First-principles data

Formula; Symmetry; Case; Functional; Remark; Step energy per repeat unit along the edge [meV]; Formation energy per unit length of step edge [meV/Å]
Co; Fm-3m; A step (close-packed, with a square microfacet) on the (111) surface, unreconstructed, one layer high, from the vicinal (112) surface with terraces 5.7 Å wide; LDA on rescaled PBEsol geometries; the same calculation in r2SCAN+rVV10 missed its lab check; 559; 230.7